Calculated properties

compound; symmetry; functional; result
chromium germanium carbide; R-3m; DFT (r2SCAN); resistivity–mean free path product along the worst axis 112 ×10⁻¹⁶ Ω m²
PrPdHg; P-62m; DFT (r2SCAN); electronic density of states at the Fermi level N(E_F) 0.67 per eV per atom
Na3CeI4Br2; C2; hybrid DFT (HSE06); calculated smallest direct band-gap energy E_g,dir 4.32 eV
ZrFeRh4Zn2; P4/mmm; DFT (r2SCAN); "Fe–Rh nearest-neighbor distance 2.60 angstrom; Rh–Zn nearest-neighbor distance 2.60 angstrom; Zr–Rh nearest-neighbor distance 2.70 angstrom"
MgSnP; C2/m; r²SCAN+rVV10; "main component V_zz of the EFG tensor at P 7.62 ×10²¹ V/m²; (V_xx − V_yy)/V_zz at the P site 0.01"
K4Y3NpS8; R-3m; r²SCAN+rVV10; effective mass of electrons 0.56 m₀
SrZnCo2F8; P2/m; hybrid DFT (HSE06); calculated band gap 5.01 eV
Zr3InN; Cmcm; DFT (r2SCAN); "Zr 4d orbital occupancy per atom 2.8; occupied Zr 4d band center relative to the Fermi level -2.04 eV; In 5s orbital occupancy per atom 1.1; occupied In 5s band center relative to the Fermi level -6.07 eV; In 5p orbital occupancy per atom 2.5; occupied In 5p band center relative to the Fermi level -2.13 eV"